outward boron transport at the (110)-oriented tantalum surface, boron at 1.6 atoms per nm², moving from its lowest energy minimum at depths of 2.15 to 4.3 Å to its lowest at depths up to 2.15 Å
functional: RPBE + harmonic transition-state theory on rescaled rev-vdW-DF2 geometries and vibrations
remark: not checked against measurements
log10 of the rate constant in s⁻¹ (200 °C): -0.9
log10 of the rate constant in s⁻¹ (300 °C): 1.5
log10 of the rate constant in s⁻¹ (400 °C): 3.3